orthorhombic Co₂Sr₃O₅Cl₂ (Imm2)
functional: r²SCAN+U
vib. free energy (50 K): 46 meV atom⁻¹
vib. free energy (100 K): 44 meV atom⁻¹
vib. free energy (200 K): 30 meV atom⁻¹
vib. free energy (298 K): 7 meV atom⁻¹
vib. free energy (600 K): -105 meV atom⁻¹
vib. free energy (1000 K): -310 meV atom⁻¹

monoclinic SnHgCu₂Se₃S (Cm)
functional: r2SCAN meta-GGA
vib. free energy (50 K): 25 meV atom⁻¹
vib. free energy (100 K): 18 meV atom⁻¹
vib. free energy (200 K): -7 meV atom⁻¹
vib. free energy (298 K): -44 meV atom⁻¹
vib. free energy (600 K): -200 meV atom⁻¹
vib. free energy (1000 K): -466 meV atom⁻¹

trigonal Mn₂NiO₈ (P3̄)
functional: r²SCAN+U+rVV10
vib. free energy (50 K): 80 meV atom⁻¹
vib. free energy (100 K): 78 meV atom⁻¹
vib. free energy (200 K): 68 meV atom⁻¹
vib. free energy (298 K): 51 meV atom⁻¹
vib. free energy (600 K): -33 meV atom⁻¹
vib. free energy (1000 K): -198 meV atom⁻¹

cubic GaYb (Pm3̄m)
functional: r2SCAN meta-GGA
vib. free energy (50 K): 17 meV atom⁻¹
vib. free energy (100 K): 9 meV atom⁻¹
vib. free energy (200 K): -21 meV atom⁻¹
vib. free energy (298 K): -64 meV atom⁻¹
vib. free energy (600 K): -238 meV atom⁻¹
vib. free energy (1000 K): -529 meV atom⁻¹

monoclinic ThB₂O₅ (C2/c)
functional: r2SCAN meta-GGA
vib. free energy (50 K): 100 meV atom⁻¹
vib. free energy (100 K): 98 meV atom⁻¹
vib. free energy (200 K): 89 meV atom⁻¹
vib. free energy (298 K): 73 meV atom⁻¹
vib. free energy (600 K): -4 meV atom⁻¹
vib. free energy (1000 K): -157 meV atom⁻¹

orthorhombic SnICl (Pnma)
functional: r²SCAN+rVV10
vib. free energy (50 K): 17 meV atom⁻¹
vib. free energy (100 K): 8 meV atom⁻¹
vib. free energy (200 K): -24 meV atom⁻¹
vib. free energy (298 K): -68 meV atom⁻¹
vib. free energy (600 K): -247 meV atom⁻¹
vib. free energy (1000 K): -544 meV atom⁻¹

rhombohedral CaPtB₂O₆ (R3̄)
functional: r2SCAN meta-GGA
vib. free energy (50 K): 101 meV atom⁻¹
vib. free energy (100 K): 100 meV atom⁻¹
vib. free energy (200 K): 94 meV atom⁻¹
vib. free energy (298 K): 82 meV atom⁻¹
vib. free energy (600 K): 16 meV atom⁻¹
vib. free energy (1000 K): -121 meV atom⁻¹

monoclinic Pr₃Si₂S₈I (C2/c)
functional: r2SCAN meta-GGA
vib. free energy (50 K): 41 meV atom⁻¹
vib. free energy (100 K): 38 meV atom⁻¹
vib. free energy (200 K): 20 meV atom⁻¹
vib. free energy (298 K): -7 meV atom⁻¹
vib. free energy (600 K): -130 meV atom⁻¹
vib. free energy (1000 K): -351 meV atom⁻¹

spinel Cr₂CoO₄
functional: r²SCAN+U
vib. free energy (50 K): 76 meV atom⁻¹
vib. free energy (100 K): 75 meV atom⁻¹
vib. free energy (200 K): 69 meV atom⁻¹
vib. free energy (298 K): 58 meV atom⁻¹
vib. free energy (600 K): -13 meV atom⁻¹
vib. free energy (1000 K): -161 meV atom⁻¹

rhombohedral Bi
functional: r²SCAN+rVV10
vib. free energy (50 K): 10 meV atom⁻¹
vib. free energy (100 K): -1 meV atom⁻¹
vib. free energy (200 K): -40 meV atom⁻¹
vib. free energy (298 K): -90 meV atom⁻¹
vib. free energy (600 K): -291 meV atom⁻¹
vib. free energy (1000 K): -618 meV atom⁻¹

Fr2PdCl5 (P4/mmm)
functional: r²SCAN+rVV10
vib. free energy (50 K): 24 meV atom⁻¹
vib. free energy (100 K): 17 meV atom⁻¹
vib. free energy (200 K): -11 meV atom⁻¹
vib. free energy (298 K): -49 meV atom⁻¹
vib. free energy (600 K): -210 meV atom⁻¹
vib. free energy (1000 K): -484 meV atom⁻¹

tetragonal Nb₃Si (I4̄)
functional: r2SCAN meta-GGA
vib. free energy (50 K): 39 meV atom⁻¹
vib. free energy (100 K): 36 meV atom⁻¹
vib. free energy (200 K): 21 meV atom⁻¹
vib. free energy (298 K): -4 meV atom⁻¹
vib. free energy (600 K): -122 meV atom⁻¹
vib. free energy (1000 K): -338 meV atom⁻¹

β-PbTeO₃
functional: r2SCAN meta-GGA
vib. free energy (50 K): 50 meV atom⁻¹
vib. free energy (100 K): 46 meV atom⁻¹
vib. free energy (200 K): 28 meV atom⁻¹
vib. free energy (298 K): 1 meV atom⁻¹
vib. free energy (600 K): -119 meV atom⁻¹
vib. free energy (1000 K): -336 meV atom⁻¹

tetragonal AlGaSrS₄ (P4/nbm)
functional: r2SCAN meta-GGA
vib. free energy (50 K): 42 meV atom⁻¹
vib. free energy (100 K): 39 meV atom⁻¹
vib. free energy (200 K): 24 meV atom⁻¹
vib. free energy (298 K): -1 meV atom⁻¹
vib. free energy (600 K): -118 meV atom⁻¹
vib. free energy (1000 K): -332 meV atom⁻¹

La3VO6 (Cmc21)
functional: r²SCAN+U
vib. free energy (50 K): 52 meV atom⁻¹
vib. free energy (100 K): 50 meV atom⁻¹
vib. free energy (200 K): 37 meV atom⁻¹
vib. free energy (298 K): 16 meV atom⁻¹
vib. free energy (600 K): -86 meV atom⁻¹
vib. free energy (1000 K): -280 meV atom⁻¹

CaPdTeO6 (P-31c)
functional: r2SCAN meta-GGA
vib. free energy (50 K): 73 meV atom⁻¹
vib. free energy (100 K): 72 meV atom⁻¹
vib. free energy (200 K): 65 meV atom⁻¹
vib. free energy (298 K): 50 meV atom⁻¹
vib. free energy (600 K): -28 meV atom⁻¹
vib. free energy (1000 K): -186 meV atom⁻¹

orthorhombic ZnSr₂S₃ (Pnma)
functional: r2SCAN meta-GGA
vib. free energy (50 K): 31 meV atom⁻¹
vib. free energy (100 K): 28 meV atom⁻¹
vib. free energy (200 K): 9 meV atom⁻¹
vib. free energy (298 K): -21 meV atom⁻¹
vib. free energy (600 K): -154 meV atom⁻¹
vib. free energy (1000 K): -390 meV atom⁻¹

trigonal Al₂Cs₂Sb₂O₇ (P3̄m1)
functional: r2SCAN meta-GGA
vib. free energy (50 K): 64 meV atom⁻¹
vib. free energy (100 K): 60 meV atom⁻¹
vib. free energy (200 K): 46 meV atom⁻¹
vib. free energy (298 K): 24 meV atom⁻¹
vib. free energy (600 K): -81 meV atom⁻¹
vib. free energy (1000 K): -274 meV atom⁻¹

tetragonal C₁₂H₁₂Ag₂N₈Zn (P4̄2₁c)
functional: r²SCAN+rVV10
vib. free energy (50 K): 192 meV atom⁻¹
vib. free energy (100 K): 191 meV atom⁻¹
vib. free energy (200 K): 184 meV atom⁻¹
vib. free energy (298 K): 174 meV atom⁻¹
vib. free energy (600 K): 121 meV atom⁻¹
vib. free energy (1000 K): 13 meV atom⁻¹

orthorhombic C₈H₈Cl₂N₄Zn (Ccce)
functional: r²SCAN+rVV10
vib. free energy (50 K): 191 meV atom⁻¹
vib. free energy (100 K): 189 meV atom⁻¹
vib. free energy (200 K): 183 meV atom⁻¹
vib. free energy (298 K): 172 meV atom⁻¹
vib. free energy (600 K): 117 meV atom⁻¹
vib. free energy (1000 K): 6 meV atom⁻¹

monoclinic V₄Sc₂O₉ (P2/c)
functional: r²SCAN+U
vib. free energy (50 K): 70 meV atom⁻¹
vib. free energy (100 K): 69 meV atom⁻¹
vib. free energy (200 K): 63 meV atom⁻¹
vib. free energy (298 K): 50 meV atom⁻¹
vib. free energy (600 K): -25 meV atom⁻¹
vib. free energy (1000 K): -180 meV atom⁻¹

trigonal Ca₂BaSb₂ (P3̄m1)
functional: r²SCAN+rVV10
vib. free energy (50 K): 21 meV atom⁻¹
vib. free energy (100 K): 14 meV atom⁻¹
vib. free energy (200 K): -13 meV atom⁻¹
vib. free energy (298 K): -51 meV atom⁻¹
vib. free energy (600 K): -214 meV atom⁻¹
vib. free energy (1000 K): -489 meV atom⁻¹

monoclinic CrSb₂S₆ (C2/m)
functional: r²SCAN+rVV10
vib. free energy (50 K): 38 meV atom⁻¹
vib. free energy (100 K): 36 meV atom⁻¹
vib. free energy (200 K): 21 meV atom⁻¹
vib. free energy (298 K): -5 meV atom⁻¹
vib. free energy (600 K): -124 meV atom⁻¹
vib. free energy (1000 K): -340 meV atom⁻¹

orthorhombic GaMnCa₂S₅ (Cmc2₁)
functional: r2SCAN meta-GGA
vib. free energy (50 K): 38 meV atom⁻¹
vib. free energy (100 K): 35 meV atom⁻¹
vib. free energy (200 K): 20 meV atom⁻¹
vib. free energy (298 K): -6 meV atom⁻¹
vib. free energy (600 K): -126 meV atom⁻¹
vib. free energy (1000 K): -344 meV atom⁻¹

cubic ordered W₀.₂₅Mo₀.₇₅ (Fm3̄m)
functional: r2SCAN meta-GGA
vib. free energy (50 K): 35 meV atom⁻¹
vib. free energy (100 K): 33 meV atom⁻¹
vib. free energy (200 K): 18 meV atom⁻¹
vib. free energy (298 K): -7 meV atom⁻¹
vib. free energy (600 K): -127 meV atom⁻¹
vib. free energy (1000 K): -345 meV atom⁻¹

monoclinic AgYSrTe₃ (P2₁/m)
functional: r²SCAN+rVV10
vib. free energy (50 K): 17 meV atom⁻¹
vib. free energy (100 K): 10 meV atom⁻¹
vib. free energy (200 K): -20 meV atom⁻¹
vib. free energy (298 K): -61 meV atom⁻¹
vib. free energy (600 K): -233 meV atom⁻¹
vib. free energy (1000 K): -521 meV atom⁻¹

ScSnMoO6 (P42nm)
functional: r²SCAN+U
vib. free energy (50 K): 70 meV atom⁻¹
vib. free energy (100 K): 69 meV atom⁻¹
vib. free energy (200 K): 62 meV atom⁻¹
vib. free energy (298 K): 48 meV atom⁻¹
vib. free energy (600 K): -31 meV atom⁻¹
vib. free energy (1000 K): -190 meV atom⁻¹

rhombohedral BiSbTe₂S (R3m)
functional: r²SCAN+rVV10
vib. free energy (50 K): 18 meV atom⁻¹
vib. free energy (100 K): 10 meV atom⁻¹
vib. free energy (200 K): -20 meV atom⁻¹
vib. free energy (298 K): -62 meV atom⁻¹
vib. free energy (600 K): -235 meV atom⁻¹
vib. free energy (1000 K): -524 meV atom⁻¹

orthorhombic SrSi₂B₂O₈ (Pnma)
functional: r2SCAN meta-GGA
vib. free energy (50 K): 107 meV atom⁻¹
vib. free energy (100 K): 106 meV atom⁻¹
vib. free energy (200 K): 100 meV atom⁻¹
vib. free energy (298 K): 90 meV atom⁻¹
vib. free energy (600 K): 29 meV atom⁻¹
vib. free energy (1000 K): -100 meV atom⁻¹

double perovskite TbNaCs₂Cl₆
functional: r²SCAN+rVV10
vib. free energy (50 K): 21 meV atom⁻¹
vib. free energy (100 K): 13 meV atom⁻¹
vib. free energy (200 K): -17 meV atom⁻¹
vib. free energy (298 K): -58 meV atom⁻¹
vib. free energy (600 K): -227 meV atom⁻¹
vib. free energy (1000 K): -511 meV atom⁻¹

RuAl6 (Cmcm)
functional: r2SCAN meta-GGA
vib. free energy (50 K): 45 meV atom⁻¹
vib. free energy (100 K): 43 meV atom⁻¹
vib. free energy (200 K): 31 meV atom⁻¹
vib. free energy (298 K): 9 meV atom⁻¹
vib. free energy (600 K): -98 meV atom⁻¹
vib. free energy (1000 K): -298 meV atom⁻¹

tetragonal Tm₄Na₅Si₄O₁₆F (I4̄)
functional: r2SCAN meta-GGA
vib. free energy (50 K): 73 meV atom⁻¹
vib. free energy (100 K): 71 meV atom⁻¹
vib. free energy (200 K): 62 meV atom⁻¹
vib. free energy (298 K): 45 meV atom⁻¹
vib. free energy (600 K): -41 meV atom⁻¹
vib. free energy (1000 K): -210 meV atom⁻¹